Simulation summary

1. Ca4AsBiO [I4mm]: DD-r2SCANH calculated largest energy gap near the Fermi level 2.061 eV, calculated highest occupied to lowest unoccupied eigenvalue gap 2.061 eV
2. Ti-Pd compound TiPd, film with its surfaces parallel to the (100) planes, t ≈ 11 Å, outermost Pd atoms replaced with Au: HSE06 workfunction 4.7 eV